The (100) surface of Tm2Au2In (P4/mbm) (3.9 Å film) was studied in GGA-PBEsol, where its magnetic moment per atom equals 0.49 μB/atom.